Calculations on the reaction CHCCH* + O* → CHCC* + OH* on the Mo(111) surface with r2SCAN+rVV10//rev-vdW-DF2 (remark: the same calculation in rev-vdW-DF2 missed its lab check) yield an ETS − EIS, with the reactants adsorbed separately as the initial state of 1.27 eV.
Calculations on the reaction CHCCHCCH* + O* → CHCCHCC* + OH* on Ru(0001) with optB88-vdW//rev-vdW-DF2 (remark: the same calculation in rev-vdW-DF2 missed its lab check) yield an ETS − EIS, with the reactants adsorbed separately as the initial state of 1.80 eV.